First-principles data

When a Zn atom (with a share of the trapped electrons; neighbours O at 1.91 Å; nearest metal Zn at 2.35 Å; 4.54 Å from the defect) at an O vacancy holding one H (charge -1; as H on metal; the missing O was bonded to 1 In, 2 Ga and 1 Zn; nearest metals Ga at 1.9 Å, Ga at 2.2 Å, In at 2.3 Å, Ga at 2.9 Å and Zn at 3.0 Å) in InGaZnO₄ in a low-density amorphous state at 4.75 g/cm³ is calculated with r2SCAN (remark: not checked against measurements; a learned potential made the glass; metals trap two of the electrons, and in HSE06 such forms are almost never as stable as charge +1; without the cell's charged background, about 0.2 eV higher per unit of positive charge; with the core hole its sign may differ), the Zn 1s binding energy shift in the initial-state approximation, relative to the Zn mean in the pristine film is 0.92 eV and the initial-state Zn 1s core-level binding energy shift relative to the same atom in the defect-free structure is 0.07 eV.